Simulation summary

1. (001) slab in vacuum with 6 cation layers cleaved from bulk θ-Al2O3 (space group C2/m), 3 HF adsorbed per side per 34 Å², (2×1) surface unit cell, indices of the 11.8 × 2.9 × 5.6 Å bulk cell: r2SCAN+rVV10 (remark: not checked against measurements) mean HF uptake energy per molecule, relative to the adsorbate-free film (negative if downhill) -2.369 eV
2. Si(100)-(2×1), with one H on each dimer atom, band of the umbrella of CH3 bonded to N (2 modes per cell) at the reacting site after the step Si-H* + Mo(NtBu)2(NMe2)2 → Si-Mo(NtBu)2(NMe2)* + HNMe2, 1.2 nm² cell: r2SCAN+rVV10 (remark: not checked against measurements; the product may have lower forms) infrared band strength per cell for out-of-plane polarisation 1.0 km/mol
3. hydroxylated monoclinic HfO2(-111), with 2.3 terminal OH and 2.3 bridging OH per nm², N atom (in C12H29N3Ta; bonded to 2 C and Ta) of the adsorbed product of the step O-H* + Ta(NtBu)(NEt2)3 → O-Ta(NtBu)(NEt2)2* + HNEt2, coverage 0.76 per nm²: PBEsol ΔSCF on r2SCAN+rVV10 geometries (remark: its lab check passed, but had no case like this; the product may have lower forms) N 1s core ionization energy (relative to the vacuum level of the surface with no adsorbate, calibrated using one experimental peak) 403.17 eV
4. α-cristobalite SiO2(101) surface with 4.9 single silanol groups per nm², band of the bend of OH bonded to Si (mixed with the Si-O stretch of OH bonded to Si; the lower in wavenumber of 2 such; one mode per cell) at the reacting site after the step O-H* + SiMe3(OEt) → O-SiMe2(OEt)* + CH4, slab model with a cell area of 1.6 nm²: r2SCAN+rVV10 (remark: the product may have lower forms) proportion of the band due to the named motion 55 %